Simulation summary

Task: estimate the r2SCAN+rVV10 with independent particles and HSE06's gap, at 2000 nm result for Pd3SeS3Cl2 (space group Cm, monoclinic) (gap: HSE06, wavelength: 2000, thickness: 500).
Answer: refractive index at 2000 nm, if that lies below the direct gap 3.18 and birefringence at 2000 nm, if that lies below the direct gap 0.601